DFT results

rev-vdW-DF2 predicts that CH3CH2I adsorbed on Ru(0001) precovered with 2.5 acac per nm² (1.59 nm² cell, acac: acetylacetonate) has a nearest surface Ru distance from adsorbate I of 2.69 Å, a carbon–hydrogen bond length in the adsorbate of 1.10 Å, a d(C–C) in the adsorbate of 1.50 Å and a carbon–iodine bond length in the adsorbate of 2.28 Å.